Calculated properties

Formula	Functional	Remark	Energy of the most strongly bound site measured from the adatom state on the pristine sheet [eV]
one In atom on free-standing monolayer 1H-WSe2 with O in place of one Se of the upper face	r2SCAN+rVV10	this method missed its lab check	-0.42